Calculated properties

According to HSE06 (partly with r²SCAN force constants) + T-matrix and Boltzmann transport, interstitial Na in 3C-SiC [F-43m] (charge +1, no free-carrier scattering, 1e20 defects/cm³) (remark: the same calculation in r2SCAN missed its lab check on dopants that give free carriers; the defect's scattering is probably a little low; may not be converged in the phonon mesh) has a LTC at room temperature with the defect modelled as massless and altering only the interatomic force constants of 326 W/m-K.